Computed values

intermetallic Zr5Rh2Pt (space group Fmmm, orthorhombic), substitutional Ag impurity at the Rh site, 1 in 8 by GGA-PBEsol -> density of states within about 0.4 eV of the Fermi level 1.096 states/eV per atom
Sr2Pt4Ga3As (strontium platinum gallium arsenide) (space group C222, orthorhombic), substitutional Ni impurity at the Pt site (site 1 of 3), 1 in 12 by SOGGA (remark: doubtful: the cells may differ in a second way, such as a distortion that only some of them made, so their differences needn't come from the stated change) -> density of states within about 0.4 eV of the Fermi level 0.447 states/eV per atom
intermetallic Ir2Rh3Co5 (space group P3m1, trigonal), substitutional Fe impurity at the Co site (site 3 of 5), 6.67% Fe by AM05 -> density of states within about 0.4 eV of the Fermi level 1.255 states/eV per atom, spin polarisation near the Fermi level -9.07 %, net spin moment of the cell 26.23 μB, largest spin moment on one atom 2.550 μB
Ti8ZnSb2 (titanium zinc antimonide) (space group P-1, triclinic) by MS-PBEl -> density of states within about 0.4 eV of the Fermi level 1.076 states/eV per atom
Pd6Ag2Cu3 (space group R-3m) by r2SCAN+D3(BJ)-ATM -> density of states within about 0.4 eV of the Fermi level 0.679 states/eV per atom
Ta4CoIr3Ge4 (tantalum cobalt iridium germanide) (space group Pm, monoclinic) by r2SCAN meta-GGA -> density of states within about 0.4 eV of the Fermi level 0.352 states/eV per atom, energy of mixing from TaCoGe and TaIrGe in the Pnma structure 3.630 meV/atom
intermetallic La3Sn4Bi (space group I4/mcm, tetragonal), substitutional Ge impurity at the Bi site, 1 in 4 by r2SCAN+SOC -> density of states within about 0.4 eV of the Fermi level 0.526 states/eV per atom
TaW (space group P-1), Mo substituting for Ta (site 3 of 4), 1 in 16 by WC -> density of states within about 0.4 eV of the Fermi level 0.658 states/eV per atom
intermetallic Zr6CoIn2 (space group P-62m, hexagonal), substitutional Mg impurity at the In site, 25% Mg by HSE06 hybrid DFT -> density of states within about 0.4 eV of the Fermi level 0.854 states/eV per atom
Pt2GaSi (space group P21/m), neutral Ga-on-Si antisite, 32-atom cell by HSE06 hybrid DFT -> density of states within about 0.4 eV of the Fermi level 0.170 states/eV per atom
Sr4Mg2In6Al7Cd (space group Amm2), middle pair by HSE06 hybrid DFT -> density of states within about 0.4 eV of the Fermi level 0.227 states/eV per atom
ScZn2 (space group P63/mmc), Cd substituting for Zn (6-fold site), 1 in 24 by HSE06 hybrid DFT -> density of states within about 0.4 eV of the Fermi level 0.581 states/eV per atom
Sc2TiB6 (scandium titanium boride) (space group P-31m, trigonal), substitutional Hf impurity at the Sc site, 1 in 12 by r2SCAN meta-GGA -> density of states within about 0.4 eV of the Fermi level 0.246 states/eV per atom
Y2Co3Ge (yttrium cobalt germanide) (space group R-3m, rhombohedral), substitutional Zr impurity at the Y site, 1 in 8 by MS0 -> density of states within about 0.4 eV of the Fermi level 0.869 states/eV per atom
intermetallic CoPt2Ni9 (space group P-3m1, trigonal) by r2SCAN meta-GGA -> density of states within about 0.4 eV of the Fermi level 0.907 states/eV per atom, spin polarisation near the Fermi level -66.27 %, shear modulus (Hill average) 102.7 GPa, Young's modulus (Hill average) 265.4 GPa, largest spin moment on one atom 2.008 μB, energy of mixing from PtNi3 and CoNi3 in the Pm-3m structure -2.406 meV/atom
ErNiC2 (erbium nickel carbide) (space group Amm2, orthorhombic) by HSE06 hybrid DFT -> density of states within about 0.4 eV of the Fermi level 0.179 states/eV per atom, spin polarisation near the Fermi level 3.30 %, largest spin moment on one atom 3.004 μB